Computed values

PBEsol+D3 run on Al2 N1 P1 (space group Cm) (remark: doubtful) finished: hole effective mass m_h* harmonically averaged over directions = 0.664 m0
HSE run on Nb1 Pd12 Sn3 (space group P4/mmm), neutral V_Pd center (site 4 of 5), 32-site supercell, all Δμ = 0 relative to the elemental phases (remark: doubtful: it includes the strain energy of another functional's geometry) finished: formation enthalpy = 2.16 eV
GGA-PBEsol run on Ag4 Au5 Zn4 (110) (space group I4/m), 21.3 Å slab finished: calculated bandgap = 0.00 eV
GGA-PBEsol run on Cu4 Ga3 Pt1 Y2 (space group P-4m2), neutral Ga_Y center, 30-site supercell, all Δμ = 0 relative to the elemental phases finished: formation enthalpy = 2.83 eV
GGA-PBEsol run on SrNiO3 (space group P63mc), (10-10) surface, 18.5 Å film finished: specific surface energy = 0.64 J/m²
r²SCANh run on Al2 Ge1 Mg1 N4 (space group Pm), As_N center (next to 1 Al, 1 Ge and 2 Mg), 1/16 substitution finished: calculated widest DOS gap near the Fermi level E_F = 1.894 eV, calculated occupied-unoccupied gap = 1.894 eV
DFT-LDA run on W (space group Pm-3n), Li_W center (12-fold site), 1/32 substitution (remark: doubtful) finished: energy of substitution = 1.83 eV
SevenNet-0 (machine-learned potential) run on Ba1 Ca1 O10 Ru3 (space group Cm) finished: Γ-point frequency of the computational cell's topmost phonon branch = 642.7 cm^-1
GGA-PBEsol run on As1 B4 P2 Sb1 (010) (space group Cm), 8.4 Å slab finished: electron affinity = 4.95 eV
HSE run on Ge1 Se4 Sn1 (101) (space group P-42c), 15.1 Å slab finished: specific surface energy = 0.23 J/m²
rMS-RPBEl run on Bi1 Fe2 Pd9 (space group P4/mmm), Ag_Pd center (site 4 of 4), 1/18 substitution (remark: doubtful: it includes the strain energy of another functional's geometry) finished: energy of substitution = 0.45 eV
BEEF-vdW run on Au1 Cu1 Pd1 Sn2, (11-20)-cut slab, roughly 9 angstroms thick, using the ordered phase's crystallographic axes, outermost tin atoms replaced by indium finished: electron work function = 4.63 eV
PBEsol+DMFT run on Cr1 F5 Rb2 (space group P4/mmm) finished: largest paramagnetic-state d-shell local moment at long times = 2.924 Bohr magnetons, max. d-shell μ_inst = 3.009 Bohr magnetons
r²SCAN+SOC run on Pt2 Ru5 (010) (space group Immm), 9.5 Å slab finished: mean density of states in a window of roughly ±0.2 eV centred on E_F = 1.224 states/eV per atom
DFT-LDA run on As5 Ga6 Sb1 (space group P3m1), neutral V_As center (site 5 of 5), 36-atom host supercell finished: calculated occupied-unoccupied gap = 0.000 eV
PET-MAD-S 1.6 (machine-learned potential) run on PbCd3Se3S (space group Cm) finished: volume per atom = 28.8 Å^3/atom